Compound, Case, Theory, Remark, "Principal HFCC A(⁷³Ge), smallest in magnitude [MHz]", ⁷³Ge principal hyperfine coupling constant of intermediate magnitude [MHz], Largest-magnitude principal value of the ⁷³Ge hyperfine tensor [MHz]
Ge, "N_{Ge}-V_{Ge}, at the measured lattice, charge -2, spin 1/2, about Cs symmetry, nucleus: Ge with 4 Ge at 2.46 to 2.53 Å, 2.53 Å from the atom with the most spin, mean of 2 alike", HSE06, probably depends on the cell's size; sensitive to the k-mesh; the isotropic part lacks core polarization, -26.0, -26.9, -37.3